DFT results

With HSE06, we obtain for Mo4Ir [I4/m] a second-order elastic constant C33 of 409.8 GPa, a second-order elastic constant C44 of 114.8 GPa, a Poisson's ratio (Hill) of 0.341, a longitudinal acoustic velocity (polycrystalline average) of 5.925 km/s, a S-wave velocity of the polycrystalline material of 2.909 km/s and a Debye temperature ΘD from the average sound velocity of 393.0 K.